First-principles data

| Compound | Symmetry | Method | Tuned SR EXX fraction [%] | Mean-square spread of the Wannier orbital chosen for optimal tuning [Å²] |
|---|---|---|---|---|
| LiBeAs | P4/nmm | an optimally tuned hybrid (PBE-based) | 26.8 | 3.17 |
| chalcopyrite AgInSe2 | I-42d | an optimally tuned hybrid (PBE-based) | 31.0 | 2.54 |
| As4S4 | C2/c | an optimally tuned hybrid (PBE-based) | 26.4 | 1.98 |